## (001)-oriented silicon with a chemisorbed chlorine adlayer (2×1 reconstruction), reaction AsH3(g) + Cl* → AsH2* + HCl(g) (exchange with a surface group; the two bonds swap partners) at a surface Ge atom next to Si, A_cell = 2.36 nm²
RPBE//r2SCAN+rVV10 results
remark: not checked against measurements; includes a rearrangement after desorption
desorption energy of the gaseous product: -0.97 eV

## CO* on Ru(0001) at a CO precoverage of 9.8 nm⁻², slab cell with a surface area of 1.02 nm²
optB88-vdW//rev-vdW-DF2 results
remark: the same calculation in rev-vdW-DF2 missed its lab check on clean surfaces
adsorption energy (negative if bound): -1.66 eV
change in adsorption energy from the clean surface (positive if weaker): 0.32 eV

## amorphous indium gallium zinc oxide with an atomic ratio of In:Ga:Zn = 3:1:2, In atom (neighbours O at 2.08, 2.08, 2.11 and 2.14 Å; H at 1.97 Å; nearest metal In at 3.00 Å; 1.97 Å from the defect) at interstitial H (charge 0; as H on metal; nearest metals Zn at 1.9 Å, In at 2.0 Å, Ga at 2.6 Å, In at 2.9 Å and Zn at 3.0 Å)
DFT-r2SCAN results
remark: a learned potential made the glass; the structure isn't a minimum in HSE06; this form is never the stable one in HSE06
net s spin on the atom (in its PAW sphere): -0.008 electrons
net p spin on the atom (in its PAW sphere): 0.003 electrons
net d spin on the atom (in its PAW sphere): 0.023 electrons

## monoclinic HfO2 (P21/c), Si on Hf's site next to interstitial O, charge +1, spin 1/2, about C1 symmetry, nucleus: O with 3 Hf at 2.04 to 2.10 Å, 2.51 Å from the atom with the most spin
DFT-HSE06 results
principal ¹⁷O hyperfine value (smallest in size): 0.94 MHz
principal ¹⁷O hyperfine value (middle in size): 1.39 MHz
principal ¹⁷O hyperfine value (largest in size): -10.9 MHz
core-polarization part of the isotropic ¹⁷O hyperfine coupling: 2.96 MHz

## N on O's site in amorphous In-Ga-Zn oxide (In:Ga:Zn = 2:1:1), at an O site originally bonded to Zn at 1.94 Å, In at 2.12 Å, In at 2.14 Å, In at 2.19 Å
DFT-HSE06 results
remark: a learned potential made the glass; not checked against measurements, and a related check on crystals missed; a single hole may be bound too weakly; one site in one model
effective correlation energy U: -0.62 eV

## the reaction Si2H6* → SiH3SiH2* + H* on Rh(111) precovered with 1.9 acac per nm², 1.57 nm² cell, acac: acetylacetonate
r2SCAN+rVV10//rev-vdW-DF2 results
remark: the same calculation in rev-vdW-DF2 missed its lab check on clean surfaces' barriers; any barrier to entering the layer is left out; the saddle is mainly another motion than the bond's breaking; the slab's lower magnetic state isn't used
energy of the transition state relative to the gas-phase reactant: 0.02 eV

## beta-silicon nitride, H in an interstitial position (H_i), [defect] = 1×10²⁰ cm⁻³, q = +1, ignoring scattering from mobile carriers
PBEsol (partly with r2SCAN force constants) + T-matrix and Boltzmann transport results
remark: the same calculation in r2SCAN missed its lab check on dopants that give free carriers; the defect's scattering is probably a little low; this method makes the pure crystal's conductivity far too high
mean phonon-defect scattering rate (2 THz): 0.10 ns⁻¹
mean phonon-defect scattering rate (3 THz): 0.62 ns⁻¹
mean phonon-defect scattering rate (4 THz): 1.8 ns⁻¹
mean phonon-defect scattering rate (6 THz): 8.5 ns⁻¹
mean phonon-defect scattering rate (8 THz): 20 ns⁻¹
mean phonon-defect scattering rate (12 THz): 50 ns⁻¹

## gaseous SiMe2(NEt2)⁻, singlet, anion of: (diethylamido)dimethylsilicon
ωB97X-D3(BJ) results
Hirshfeld charge on the Si atom: -0.10 e
Hirshfeld charge on each methyl ligand: -0.26 e
Hirshfeld charge on the diethylamido ligand: -0.37 e

## α-quartz SiO2(0001) with a silanol number of 9.7 OH/nm² (all geminal), etch step (*O)SiF3 + NH3(g) → *OH + SiF3(NH2)(g) (NH3 breaking the last Si-O back bond; once the site has reacted with 1 HF), A_cell = 1.44 nm²
transition-state theory on RPBE//r2SCAN+rVV10 results
remark: r2SCAN+rVV10 missed its lab check on barriers; a higher saddle may lie on the way; the products lie above the transition state
log10 of the rate of crossing the barrier in s⁻¹ (from the gas at 1 Torr, per free site, 250 °C): -4.3
log10 of the rate of crossing the barrier in s⁻¹ (from the gas at 1 Torr, per free site, 600 °C): -1.6
log10 of the rate constant of crossing the barrier in s⁻¹ (from the adsorbed state, 25 °C): -6.2
log10 of the rate constant of crossing the barrier in s⁻¹ (from the adsorbed state, 250 °C): 1.6
log10 of the rate constant of crossing the barrier in s⁻¹ (from the adsorbed state, 600 °C): 5.8

## gaseous CH2ClI, name: chloroiodomethane
PBE0-D3(BJ)//ωB97X-D3(BJ) results
remark: not checked against measurements
adiabatic electron affinity (the anion is in loosely held pieces): 1.20 eV
anion vertical detachment energy (the anion is in loosely held pieces): 3.20 eV

## the gas-phase oxidative addition IrCp(CO) + H2O → IrHCp(OH)(CO)
ωB97X-D3(BJ) results
O-H distance (broken bond, in the product): 2.46 Å
O-H Mayer bond order (broken bond, in the product): 0.00
Ir-O distance (new bond in the product): 2.02 Å
Ir-O Mayer bond order (new bond in the product): 0.78
Ir-H distance (new bond in the product): 1.58 Å
Ir-H Mayer bond order (new bond in the product): 0.88

## clean (2×2)-reconstructed GaN(000-1) with gallium adatoms, reaction AlCl3(g) → AlCl2* + Cl* (dissociative adsorption; AlCl2 goes to the N rest atom and Cl to the Ga adatom) at an adatom and the nearest rest atom (bare Ga and bare N), in-plane supercell area 1.05 nm²
rev-vdW-DF2//r2SCAN+rVV10 results
remark: r2SCAN+rVV10 missed its lab check on barriers
activation barrier (from the adsorbed state): 0.60 eV
transition-state energy (relative to the separated reactants): -3.39 eV
reverse barrier: 0.92 eV

## wurtzite AlN (P63mc), P on N's site, in its lowest form at each charge
DD-r2SCAN results
remark: not checked against measurements
relaxation volume (charge +1, Fermi level at the valence band top): 14.2 Å³
relaxation volume (charge +1, Fermi level at the conduction band bottom): 21.2 Å³
slope of the formation energy with tensile biaxial strain in the (001) plane (charge +1, Fermi level at the valence band top): -290 meV/%
slope of the formation energy with tensile strain under uniaxial stress along [100] (charge +1, Fermi level at the valence band top): -103 meV/%

## amorphous form of InGaZnO4, O atom (bonded to 1 In, 1 Ga and 1 Zn; to 2 In and 1 Ga without the defect; 2.49 Å from the defect) at interstitial H (charge -1; as H on metal; nearest metals In at 1.8 Å, In at 1.8 Å, Ga at 2.7 Å, Ga at 3.1 Å and In at 3.2 Å)
DFT-r2SCAN results
remark: not checked against measurements; a learned potential made the glass; usually not the lowest form at this charge; without the cell's charged background, about 0.2 eV higher per unit of positive charge; with the core hole its sign may differ
initial-state O 1s binding-energy shift (relative to its element's mean in the defect-free film): -0.56 eV
initial-state O 1s binding-energy shift (relative to the same atom without the defect): -0.08 eV

## H-free amorphous silicon oxycarbide (9% C) with one extra Al atom, charge state q = +1, lowest-energy site per supercell, averaged over supercells
DFT-r2SCAN results
remark: this method missed its lab check; the glass is a bond-switching model
distance from Al to its nearest atom: 1.83 Å

## step in which adsorbed CHNC(CH3)NC and adsorbed O react to give adsorbed CNC(CH3)NC and adsorbed OH on Ni(111)
optB88-vdW//rev-vdW-DF2 results
remark: not checked against measurements
reaction energy (each species adsorbed separately): -0.52 eV

## aqueous etch step in which water breaks the Ge-H bond of SiGe (modeled as the cluster GeH(SiH3)2-H), pure water, 3 explicit water molecules added, direct reaction, no adduct formed
PBE0-D3(BJ)/SMD//B3LYP-D4 results
remark: this method missed its lab check; the change with temperature is unreliable; ωB97M-V's barriers for Ge and SiGe are far above those from measured etch rates
log10 of the Eyring rate per bond in s⁻¹ (80 °C, in pure water): -14.7
log10 of the Eyring rate per bond in s⁻¹ (160 °C, in pure water): -11.2

## C-type scandium(III) oxide, As in an interstitial position (As_i)
G₀W₀@r2SCAN + r2SCAN relaxation energies results
remark: a lower state may be missing; an unsure finite-size correction; the host's gap may be too narrow; not converged with the cell's size; not checked against measurements
transition level above valence band (+5/+3): 1.49 eV
transition level above valence band (+3/+1): 3.06 eV

## O vacancy near the (0001)-oriented 4H-SiC/Al2O3 interface, 2.9 Å into the amorphous Al2O3 from interface 1, the Si face, (0001), of 4H-SiC against Al2O3, at a site bonded to 3 Al, Fermi level at the VBM of 4H-SiC, against O2 molecules
DFT-r2SCAN results
remark: one site in one model; includes a wider rearrangement of the stack; not converged with the cell's size; a lower structure may be missing; not checked against measurements
formation energy (charge +2): 3.82 eV

## a free-standing (001) film of 6 cation layers cut from polar orthorhombic (Pca21) Hf0.5Zr0.5O2, polar axis c, Hf and Zr in alternate planes, with 2 × (O replaced by NH) on each face per 26 Å² cell, faces named by its polarization as cut
HSE06 on r2SCAN+rVV10 geometries results
remark: not checked against measurements
energy of the crystal that it was cut from relative to the bulk monoclinic (P21/c) phase: 67.1 meV per cation

## Ir(111), with a quarter layer of O in fcc hollows (2×2), after adsorbing 15.7 Cl per nm², reaction Cl(g) → Cl(surface), 1.02 nm² slab cell
rev-vdW-DF2//r2SCAN+rVV10 results
remark: r2SCAN+rVV10 missed its lab check; a rebuilt layer, which a real surface needn't reach
mean reaction energy (from zero up to this coverage): -2.22 eV

## InN(10-10) surface without adsorbates, reaction Sc (adatom) + In (top layer) → Sc (top layer) + In (adatom) (an adatom's exchange into the top layer), in-plane supercell area 1.61 nm²
RPBE//r2SCAN+rVV10 results
remark: not checked against measurements
reaction energy: -1.72 eV

## TiSi2 (Fddd), Rh on Ti's site
optB86b-vdW on r2SCAN geometries results
remark: not checked against measurements
solution energy (against bulk Rh and bulk Ti): 0.64 eV

## Al3V (I4/mmm), 0.2 at.% excess V, D022 structure
RPBE + dilute-defect thermodynamics results
remark: the same calculation in r2SCAN missed its lab check on diffusion in compounds
effective activation energy at 300 °C of diffusion by the Al vacancy, formation plus migration (in the basal plane): 2.02 eV
effective activation energy at 300 °C of diffusion by the Al interstitial, formation plus migration (in the basal plane): 5.75 eV

## a 4-atom W cluster on a free monolayer of MoS2, with one top S in 16 missing, unreacted with the surface
DFT-PBEsol results
remark: the same calculation in r2SCAN+rVV10 missed its lab check; rests on an intact structure that is metastable against reacting with the surface; the flat form isn't level
energy of the heaped or upright form less the flat-lying form: -0.60 eV

## O vacancy with added Cl near the interface of orthorhombic Hf0.5Zr0.5O2(100) on amorphous SiO2, d = 0.3 Å from interface 1, in the o-Hf0.5Zr0.5O2 region
DFT-HSE06 results
remark: one site in one model; includes a wider rearrangement of the stack; this method missed its lab check
transition level above valence band of orthorhombic Hf0.5Zr0.5O2 (+3/+1): 0.88 eV
transition level above valence band of orthorhombic Hf0.5Zr0.5O2 (+1/-1): 4.55 eV

## one N2 molecule on free-standing monolayer h-BN with a ten-atom hole (two fused rings) whose 8 rim atoms each carry one H, the relaxed defect's two sides differ, and one is called the upper, in its physisorption well on the upper side
r2SCAN+rVV10 results
height of its centre of mass above the sheet's mid-plane: 2.29 Å
lateral distance of its centre of mass from the defect's centre: 0.56 Å
acute angle between the molecule's axis and the sheet's normal: 13 degrees
Bader charge of the molecule: -0.01 e
shortest distance from the molecule's N to the sheet's H: 2.70 Å
shortest distance from the molecule's N to the sheet's N: 3.31 Å

## ZrO2:Bi (18.8 cat%) in the monoclinic P21/c phase with compensating V_O on 4.69% of sites, zero stress, one Zr26Bi6O61 special quasirandom structure (SQS)
r2SCAN+rVV10 results
mean Bader charge of Bi: 1.95 e
mean Bader charge of Zr: 2.67 e
mean Bader charge of O: -1.33 e

## reaction CH3CH2CH(a) → CH3CH2C(a) + H(a) on δ-Ni2Si(100), Ni termination, b < a < c axis convention
harmonic transition-state theory on rev-vdW-DF2 results
remark: this method missed its lab check on barriers
log10 of the forward rate constant in s⁻¹ (200 °C): 6.9
log10 of the forward rate constant in s⁻¹ (300 °C): 7.9
log10 of the forward rate constant in s⁻¹ (400 °C): 8.7
log10 of the backward rate constant in s⁻¹ (300 °C, per site at unit coverages): 8.9

## C11b-MoSi2 (103)[010] STGB with interstitial B, 0.99 nm² per solute atom
RPBE results
remark: not checked against measurements
Rice-Wang change in the work of separation per solute atom (negative if embrittling) (solute left where the cleavage finds it): -1.48 eV

## gas-phase dissociative ionization e⁻ + AlH2(nPr) → AlH(nPr)⁺ + H + 2 e⁻
CCSD(T)//ωB97X-D3(BJ) results
remark: not checked against measurements
thermochemical threshold energy at 0 K: 9.86 eV

## bare Mo(110), Mo(CO)6 adsorbed on a full inhibitor layer of methanethiol (bound by MeSH → CH3S* + ½ H2; 7.8 per nm²), 1.54 nm² cell
r2SCAN+rVV10 results
shortest distance from the molecule's O to an inhibitor's H: 2.61 Å
height of the precursor's Mo above the undisturbed layer's top heavy atom: 4.1 Å
net Bader charge of the adsorbed molecule: -0.17 e